Simulation summary

r²SCAN run on Mn2Fe [I4/mmm], (001) surface finished: O adsorption energy (r2SCAN) = -1.32 eV, N adsorption energy (r2SCAN) = -1.29 eV, E_ads(N) − E_ads(O) (r2SCAN) = 0.034 eV
r²SCAN run on Ti4SiN3 [P63/mmc], (10-10) surface finished: O adsorption energy (r2SCAN) = -1.757 eV
r²SCAN run on Si4Y2Zr3 (110) [P41212], slab: large finished: O adsorption energy (r2SCAN) = -3.669 eV
r²SCAN run on Cu4FeS4 (001) [I-42m] finished: O adsorption energy (r2SCAN) = 2.292 eV
r²SCAN run on C4Nb4Ti (001) [I4/m] finished: O adsorption energy (r2SCAN) = -2.459 eV
r²SCAN run on Cu4O3 (112) [I41/amd], slab: large finished: O adsorption energy (r2SCAN) = 1.49 eV
r²SCAN run on W7Mo5 [Cmmm] finished: O adsorption energy (r2SCAN) = -1.88 eV, C adsorption energy (r2SCAN) = 0.98 eV, E_ads(C) − E_ads(O) (r2SCAN) = 2.86 eV
r²SCAN run on GeTa (110) [P213] finished: O adsorption energy (r2SCAN) = -1.991 eV
r²SCAN run on In3Pt2 (0001) [P-3m1], slab: large finished: O adsorption energy (r2SCAN) = 1.24 eV, r2SCAN-calculated adsorption energy E_ads for CO = -0.54 eV, r2SCAN adsorption energy of O relative to that of CO = 1.773 eV
r²SCAN run on Fe3Ga2 [R-3m], (0001) surface finished: O adsorption energy (r2SCAN) = -0.55 eV
r²SCAN run on NaPrTe2 [R-3m], (10-14) surface finished: O adsorption energy (r2SCAN) = 0.75 eV, r2SCAN-calculated adsorption energy E_ads for OOH = 3.79 eV, r2SCAN adsorption energy of O relative to that of OOH = -3.04 eV
r²SCAN run on Mo4NbNi4P4 [I4/m] (remark: −1.57 eV and −1.28 eV on other faces) finished: O adsorption energy (r2SCAN) = -1.54 eV
r²SCAN run on TlLaTe2 [R-3m], (0001) surface finished: O adsorption energy (r2SCAN) = 0.722 eV, r2SCAN-calculated adsorption energy E_ads for OOH = 4.30 eV, r2SCAN adsorption energy of O relative to that of OOH = -3.57 eV
r²SCAN run on Co3Ni (0001) [P63/mmc] finished: O adsorption energy (r2SCAN) = -0.296 eV
r²SCAN run on NiIr2 [Immm], (013) surface, slab: large finished: O adsorption energy (r2SCAN) = 0.13 eV
r²SCAN run on Co2Fe8Ga (51-1) [C2/m] finished: O adsorption energy (r2SCAN) = -1.012 eV